DFT results

r²SCAN+rVV10 run on Ga7AlAs8 (F-43m), (100)-oriented surface finished: E_surf = 1.11 J/m^2
HSE06 hybrid DFT run on PaVO5 (Pma2), temperature: 300, grain: 50 finished: largest principal value of the lattice thermal conductivity tensor at 300 K (HSE06, phonon BTE) = 9.29 W/(m K), Tr(κL)/3 of the isotope-pure crystal at 300 K from the phonon Boltzmann equation with HSE06 = 6.85 W/(m K), τ_4ph⁻¹/τ_tot⁻¹ for heat-carrying phonons at T = 300 K (HSE06, Boltzmann equation) = 7.3 %, phonon mean free path at which the normalized cumulative κL reaches 0.5 (BTE with HSE06, T = 300 K) = 28.2 nm, lattice thermal conductivity κa at 300 K (Boltzmann transport, HSE06 hybrid functional) = 6.41 W/(m K), BTE-calculated LTC along the b axis at 300 K using HSE06 = 4.79 W/(m K)
r2SCAN meta-GGA run on Pd2Zn (Pnma), (012)-oriented surface finished: E_surf = 1.59 J/m^2
derived from the Bethe-Salpeter equation (on r²SCAN's bands, from G0W0's gap), with any spin-orbit correction run on alpha-magnesium pyrovanadate finished: E_opt (lowest bright exciton, with any SOC correction) = 3.93 eV
the Boltzmann equation for a metal (r²SCAN, scaled by Ziman's formula, with PBEsol's spin-orbit correction) run on Sc2WC2 (C2/c) finished: Ziman resistivity ρe-ph at T = 77 K (r²SCAN plus SOC correction, if any) = 2.93 μΩ-cm
r2SCAN meta-GGA run on Ca3In2O6 (Pmc21), (012) surface (remark: may be polar) finished: E_surf = 1.56 J/m^2
HSE06 hybrid DFT run on Cu2ZnSiSe2S2 (P1) finished: calculated direct gap Eg^dir = 2.41 eV, density = 4.63 g/cc, E_hull (compound itself excluded from the hull) = 5 meV atom⁻¹
r²SCAN+rVV10 run on Ti2MoZn (P4/mmm) finished: magnetic moment = 0.00 μB per atom
r2SCAN meta-GGA run on Zn4O3Te (I-42m), (110)-oriented surface finished: E_surf = 0.47 J/m^2
r2SCAN meta-GGA run on CaPb3 (Pm-3m), (110)-oriented surface finished: WF = 3.61 eV
HSE06 hybrid DFT run on VS3 (P21/m) finished: calculated energy gap = 1.54 eV
rev-vdW-DF2 run on Rh2In5 (P6_3/mmc) finished: magnetic moment = 0.00 μB per atom